Within DFT (r2SCAN), Ra3Hf2O7 [I4/mmm] is found to have an electron effective mass in the ab plane of 0.46 m₀ and a c-axis electron effective mass of 6.7 m₀.